GaSeCl in Pnnm was studied in HSE06+D3, where its calculated energy band gap equals 3.8 eV.